formula  symmetry  case  method  remark  result
monoclinic ScPdNiSi$_3$  C2/m  In substitutional on Pd, substitution level 1/8  DFT-r2SCAN  -  D(E) averaged from about 0.4 eV below to about 0.4 eV above E$_F$ 0.348 states/eV per atom
trigonal Cd$_5$ZnSe$_3$Te$_3$  P3m1  Bi substitutional on Te (site 2 of 3), substitution level 1/9  r2SCAN+D4  doubtful  net μ$_{spin}$ per cell 0.429 μ_B; largest on-site spin moment 0.090 μ_B
orthorhombic TiCu$_3$  Pmmn  (100) slab, 8.5 Å slab  DFT-r2SCAN  -  mean nearest-neighbour distance 2.519 Å; film thickness t from the outermost nuclear positions 6.390 Å; shortest interatomic distance 2.511 Å
orthorhombic La$_2$IrPt$_3$Ga$_4$  C222  In substitutional on Ga (site 3 of 3), substitution level 1/12  DFT-HSE06  -  energy of substitution 1.0 eV